Simulation summary

an isolated pair of neutral H and O atoms, lowest electronic state found, relative to the separate atoms
functional: scalar-relativistic LDA
remark: not checked against measurements
two-body interaction energy at 0.6 Å separation: 4.219 eV
two-body interaction energy at 0.7 Å separation: -1.509 eV
two-body interaction energy at 0.8 Å separation: -4.136 eV

isolated Lu⁰–Tl⁰ atom pair, lowest electronic state found, relative to the separate atoms
functional: scalar-relativistic r2SCAN
remark: not checked against measurements
two-body interaction energy at 1 Å separation: 318.5 eV
two-body interaction energy at 1.1 Å separation: 202.6 eV

isolated Tc⁰–Ru⁰ atom pair, lowest electronic state found, relative to the separate atoms
functional: scalar-relativistic PBE0
remark: not checked against measurements
two-body interaction energy at 0.3 Å separation: 11120.1 eV
two-body interaction energy at 0.35 Å separation: 7626.5 eV
two-body interaction energy at 0.4 Å separation: 5310.0 eV
two-body interaction energy at 0.45 Å separation: 3738.8 eV
two-body interaction energy at 0.5 Å separation: 2720.5 eV
two-body interaction energy at 0.6 Å separation: 1546.3 eV

an isolated pair of neutral F and Ba atoms, lowest electronic state found, relative to the separate atoms
functional: scalar-relativistic MP2
remark: not checked against measurements
two-body interaction energy at 0.5 Å separation: 962.3 eV
two-body interaction energy at 0.6 Å separation: 557.5 eV
two-body interaction energy at 0.7 Å separation: 344.0 eV
two-body interaction energy at 0.8 Å separation: 210.7 eV
two-body interaction energy at 0.9 Å separation: 125.4 eV
two-body interaction energy at 1 Å separation: 73.84 eV

isolated Ga⁰–Bi⁰ atom pair, lowest electronic state found, relative to the separate atoms
functional: scalar-relativistic Hartree-Fock
remark: not checked against measurements; lacks spin-orbit coupling, which matters here
two-body interaction energy at 1.1 Å separation: 137.7 eV
two-body interaction energy at 1.2 Å separation: 87.97 eV
two-body interaction energy at 1.3 Å separation: 57.17 eV
two-body interaction energy at 1.4 Å separation: 37.70 eV
two-body interaction energy at 1.5 Å separation: 25.14 eV
two-body interaction energy at 1.6 Å separation: 16.90 eV

isolated Se⁰–Pd⁰ atom pair, lowest electronic state found, relative to the separate atoms
functional: scalar-relativistic PBE0
remark: not checked against measurements; the basis may hold a barely bound electron too tightly
two-body interaction energy at 0.35 Å separation: 6426.5 eV

an isolated pair of neutral Rb and W atoms, lowest electronic state found, relative to the separate atoms
functional: scalar-relativistic LDA
remark: not checked against measurements; lacks spin-orbit coupling, which matters here
two-body interaction energy at 1.1 Å separation: 142.3 eV
two-body interaction energy at 1.2 Å separation: 92.44 eV
two-body interaction energy at 1.3 Å separation: 60.77 eV
two-body interaction energy at 1.4 Å separation: 39.95 eV
two-body interaction energy at 1.5 Å separation: 26.32 eV
two-body interaction energy at 1.6 Å separation: 17.07 eV

an isolated pair of neutral Se and Zr atoms, lowest electronic state found, relative to the separate atoms
functional: scalar-relativistic LDA
remark: not checked against measurements
two-body interaction energy at 0.3 Å separation: 8601.5 eV
two-body interaction energy at 0.35 Å separation: 5787.7 eV
two-body interaction energy at 0.4 Å separation: 4002.8 eV
two-body interaction energy at 0.45 Å separation: 2883.7 eV
two-body interaction energy at 0.5 Å separation: 2135.4 eV
two-body interaction energy at 0.6 Å separation: 1132.9 eV

an isolated pair of neutral Zr and Ta atoms, lowest electronic state found, relative to the separate atoms
functional: scalar-relativistic PBE0
remark: not checked against measurements; lacks spin-orbit coupling, which matters here
two-body interaction energy at 1.8 Å separation: -0.151 eV
two-body interaction energy at 2 Å separation: -2.666 eV

isolated O⁰–Cu⁰ atom pair, lowest electronic state found, relative to the separate atoms
functional: scalar-relativistic PBE0
remark: not checked against measurements
two-body interaction energy at 1.5 Å separation: -2.036 eV

an isolated pair of neutral Ar and Sn atoms, lowest electronic state found, relative to the separate atoms
functional: scalar-relativistic Hartree-Fock
remark: not checked against measurements
two-body interaction energy at 2 Å separation: 4.306 eV
two-body interaction energy at 2.2 Å separation: 2.223 eV
two-body interaction energy at 2.4 Å separation: 1.175 eV
two-body interaction energy at 2.6 Å separation: 0.631 eV
two-body interaction energy at 2.8 Å separation: 0.341 eV
two-body interaction energy at 3 Å separation: 0.183 eV

an isolated pair of neutral B and F atoms, lowest electronic state found, relative to the separate atoms
functional: scalar-relativistic ωB97M-V
remark: not checked against measurements
two-body interaction energy at 0.6 Å separation: 69.23 eV
two-body interaction energy at 0.7 Å separation: 31.24 eV
two-body interaction energy at 0.8 Å separation: 11.08 eV
two-body interaction energy at 0.9 Å separation: 0.616 eV
two-body interaction energy at 1 Å separation: -4.608 eV
two-body interaction energy at 1.1 Å separation: -7.001 eV

isolated Fe⁰–Kr⁰ atom pair, lowest electronic state found, relative to the separate atoms
functional: scalar-relativistic r2SCAN
remark: not checked against measurements
two-body interaction energy at 2 Å separation: 1.797 eV
two-body interaction energy at 2.2 Å separation: 0.805 eV
two-body interaction energy at 2.4 Å separation: 0.379 eV
two-body interaction energy at 2.6 Å separation: 0.187 eV
two-body interaction energy at 2.8 Å separation: 0.095 eV
two-body interaction energy at 3 Å separation: 0.046 eV

isolated F⁰–Hg⁰ atom pair, lowest electronic state found, relative to the separate atoms
functional: scalar-relativistic CCSD(T)
remark: not checked against measurements
two-body interaction energy at 2 Å separation: -1.317 eV

isolated Cd⁰–Lu⁰ atom pair, lowest electronic state found, relative to the separate atoms
functional: scalar-relativistic Hartree-Fock
remark: not checked against measurements
two-body interaction energy at 0.9 Å separation: 400.2 eV
two-body interaction energy at 1 Å separation: 249.0 eV
two-body interaction energy at 1.1 Å separation: 160.1 eV
two-body interaction energy at 1.2 Å separation: 105.6 eV
two-body interaction energy at 1.3 Å separation: 70.86 eV
two-body interaction energy at 1.4 Å separation: 48.22 eV

isolated B⁰–Kr⁰ atom pair, lowest electronic state found, relative to the separate atoms
functional: scalar-relativistic Hartree-Fock
remark: not checked against measurements
two-body interaction energy at 0.125 Å separation: 8576.0 eV
two-body interaction energy at 0.15 Å separation: 6188.6 eV
two-body interaction energy at 0.2 Å separation: 3554.4 eV
two-body interaction energy at 0.25 Å separation: 2271.3 eV
two-body interaction energy at 0.3 Å separation: 1567.1 eV
two-body interaction energy at 0.35 Å separation: 1110.3 eV

Nb–Nb pair (neutral atoms, isolated), lowest electronic state found, relative to the separate atoms
functional: scalar-relativistic r2SCAN
remark: not checked against measurements
two-body interaction energy at 1.3 Å separation: 37.11 eV
two-body interaction energy at 1.4 Å separation: 20.03 eV
two-body interaction energy at 1.5 Å separation: 9.556 eV
two-body interaction energy at 1.6 Å separation: 3.381 eV
two-body interaction energy at 1.8 Å separation: -2.234 eV
two-body interaction energy at 2 Å separation: -3.443 eV

isolated Ar⁰–Fe⁰ atom pair, lowest electronic state found, relative to the separate atoms
functional: scalar-relativistic LDA
remark: not checked against measurements
two-body interaction energy at 3 Å separation: -0.069 eV

isolated Li⁰–Zn⁰ atom pair, lowest electronic state found, relative to the separate atoms
functional: scalar-relativistic Hartree-Fock
remark: not checked against measurements
two-body interaction energy at 1.3 Å separation: 7.828 eV
two-body interaction energy at 1.4 Å separation: 5.972 eV
two-body interaction energy at 1.5 Å separation: 4.601 eV
two-body interaction energy at 1.6 Å separation: 3.573 eV
two-body interaction energy at 1.8 Å separation: 2.224 eV
two-body interaction energy at 2 Å separation: 1.317 eV

isolated Ne⁰–Cs⁰ atom pair, lowest electronic state found, relative to the separate atoms
functional: scalar-relativistic CCSD(T)
remark: not checked against measurements
two-body interaction energy at 3.25 Å separation: 0.064 eV

isolated N⁰–Te⁰ atom pair, lowest electronic state found, relative to the separate atoms
functional: scalar-relativistic r2SCAN
remark: not checked against measurements
two-body interaction energy at 1.6 Å separation: -1.207 eV
two-body interaction energy at 1.8 Å separation: -2.787 eV

an isolated pair of neutral F and Hf atoms, lowest electronic state found, relative to the separate atoms
functional: scalar-relativistic MP2
remark: not checked against measurements
two-body interaction energy at 0.2 Å separation: 10146.6 eV
two-body interaction energy at 0.25 Å separation: 6204.3 eV
two-body interaction energy at 0.3 Å separation: 4014.8 eV
two-body interaction energy at 0.35 Å separation: 2665.4 eV
two-body interaction energy at 0.4 Å separation: 1826.4 eV
two-body interaction energy at 0.45 Å separation: 1292.0 eV

isolated Cr⁰–Y⁰ atom pair, lowest electronic state found, relative to the separate atoms
functional: scalar-relativistic ωB97M-V
remark: not checked against measurements
two-body interaction energy at 0.25 Å separation: 9692.7 eV
two-body interaction energy at 0.3 Å separation: 6430.7 eV
two-body interaction energy at 0.35 Å separation: 4318.2 eV
two-body interaction energy at 0.4 Å separation: 2972.8 eV
two-body interaction energy at 0.45 Å separation: 2129.5 eV
two-body interaction energy at 0.5 Å separation: 1565.5 eV

isolated Ag⁰–Hf⁰ atom pair, lowest electronic state found, relative to the separate atoms
functional: scalar-relativistic MP2
remark: not checked against measurements; lacks spin-orbit coupling, which matters here
two-body interaction energy at 1.8 Å separation: 5.570 eV
two-body interaction energy at 2 Å separation: 1.583 eV
two-body interaction energy at 2.2 Å separation: -0.167 eV
two-body interaction energy at 2.4 Å separation: -0.944 eV